Simulation summary

Q: What does DFT-PBE give for InGa₂Al₃N₆ [Cm]?
A: The lattice constant a is 11.92 Å, the b is 3.221 Å and the cell parameter along the c axis is 7.659 Å.